At the WC level, a Ge_Al center in orthorhombic CrFe2AlB4 (Pmmm) (1 of 4 replaced) shows a density of states within about 0.4 eV of the Fermi level of 0.523 states/eV per atom, a spin polarisation near the Fermi level of 3.82 %, a net spin moment of the cell of 11.75 μB and a largest spin moment on one atom of 1.280 μB.

At the PBEsol level, a (10-10)-oriented surface of trigonal Ga3N2P (P31m) (15.3 Å thick) shows a calculated smallest direct gap of 0.852 eV.

At the r2SCAN+rVV10 level, a free-standing 2D crystal of monoclinic Ca2MnBr6 (C2/m) (1-layer-thick film) shows a cleavage energy of 0.17 J/m².

At the DD-r2SCANH level, an I_Se center (site 1 of 3) in trigonal ZrSn4S7Se3 (P3m1) (1 of 9 replaced) shows a calculated gap between filled and empty levels of 0.000 eV.

At the PBEsol level, rhombohedral Ba2PtCuZn6 (R-3m) shows an elastic constant C33 of 79.24 GPa, an elastic constant C44 of 27.60 GPa, a Poisson's ratio (Hill average) of 0.371, a longitudinal speed of sound in a polycrystal of 3.490 km/s, a transverse speed of sound in a polycrystal of 1.579 km/s and an elastic Debye temperature of 191.4 K.

According to PBEsol, a (001) film of CeSbTe (about 9 Å thick, with S for the outermost Te) has a magnetic moment of 0.24 μB per atom.

According to GAM, a neutral Ti_La center in triclinic LaYTiO5 (P1) (supercell size: 32 atoms) has a calculated widest gap near the Fermi level of 2.934 eV and a calculated gap between filled and empty levels of 0.254 eV.

According to HSE12s, a (010)-oriented surface of orthorhombic TiSi (Cmcm) (14.0 Å thick) has a work function of 3.47 eV.

According to r2SCAN+rVV10, an In_Te center (3-fold site) in rhombohedral GeAs2Te4 (R-3m) (1 of 16 replaced) has a lattice constant a of 4.093 Å, a lattice constant c of 39.59 Å, a mean distance from the doped site to its 3 nearest neighbours of 2.771 Å and a change in volume per atom of -1.810 %.

At the OFR2 level, tetragonal Sn2HgBi2 (P4/mbm) (remark: doubtful: it includes the strain energy of another functional's geometry) shows a formation energy of 0.14 eV per atom.

At the HSE06 level, a (0001)-oriented surface of rhombohedral Zn6InGa8 (R-3) (9.4 Å thick) shows a work function of 4.06 eV.

According to HSE06+D3(BJ), a neutral V_Hf center (site 1 of 3) in trigonal ordered Hf0.6Ti0.4Se1.8Te0.2 (P3m1) (45-site supercell, all Δμ = 0 relative to the elemental phases) (remark: doubtful: it includes the strain energy of another functional's geometry) has a formation energy of 8.91 eV.